compound, space group, method, remark, lowest ω_opt(Γ) (< 0 if imaginary) [cm^-1]
orthorhombic Ca3 Ir2 Zn3, "Cmcm, #63", MACE-MPA-0 (machine-learned potential), -, 30.07
Ag3Cu2, P4mm, EAM (force field), -, 40.21
LaPt2Ga, P63/mmc, PET-OMAD-S (machine-learned potential), -, 38.03
tetragonal Fe1 Pt4 Rh5, "P4/mmm, #123", PET-OMat-S (machine-learned potential), not the ground state, 44.93
hexagonal C2 Ge1 Hf4 P1, "P6̄m2, #187", GGA-PBEsol, -, 72.48
trigonal Al4 As1 P1 Sb2, "P3m1, #156", GGA-PBEsol, -, 39.69
tetragonal Ge1 Se5 Sn4, "I4, #79", r2SCAN meta-GGA, -, -42.44
rhombohedral C1 Ge1 Si8, "R3m, #160", PET-MAD-S 1.6 (machine-learned potential), -, 75.20
orthorhombic Al1 Mg2 Pt3, "Cmmm, #65", SevenNet-0 (machine-learned potential), -, 61.94
monoclinic Pb6 S5 Te1, "P2/m, #10", MACE-MPA-0 (machine-learned potential), -, -50.76
GeGaSbSe, P3m1, PET-OMAD-S+D3(BJ) (machine-learned potential), doubtful: it relaxed to a cell whose proportions differ from the given one's by over 8%, 46.95
tetragonal P2 Rh1 Ru1 Sr1, "I4̄m2, #119", PET-MAD-S 1.6 (machine-learned potential), -, 78.92
monoclinic Co4 Ni8 Pt1, "C2/m, #12", EAM (force field), -, 70.20
monoclinic Ga1 P1 Rb1, "C2/m, #12", SevenNet-l3i5 (machine-learned potential), -, 48.47
monoclinic As2 B1 In3 Sb2, "Cm, #8", GGA-PBEsol, -, 33.13
trigonal As3 Ga4 In2 Sb3, "P31m, #157", PET-OMat-S+D3(BJ) (machine-learned potential), -, 36.91
orthorhombic Ag5 Ba1 Zn2, "Immm, #71", PET-OMAD-S (machine-learned potential), -, 51.20
monoclinic F8 Ni1 Pd2, "C2/m, #12", GGA-PBEsol, not the ground state, 79.42
rhombohedral Ag1 Au1 Pt2 Sc4, "R3̄m, #166", MACE-MPA-0 (machine-learned potential), -, 33.76
orthorhombic Cd1 Se4 Te1 Zn4, "Imm2, #44", MACE-MPA-0+D3(BJ) (machine-learned potential), -, 24.71
tetragonal In1 Pd2 Ti2, "P4/mbm, #127", PET-MAD-S 1.6 (machine-learned potential), -, 71.09
Ba3In2As4, C2/m, GGA-PBEsol, -, 42.79
trigonal As2 K5 Rb1, "P3m1, #156", GGA-PBEsol, -, 43.31
orthorhombic Hf1 Nb2 O8 Ti1, "Imm2, #44", MACE-MPA-0 (machine-learned potential), -, 68.73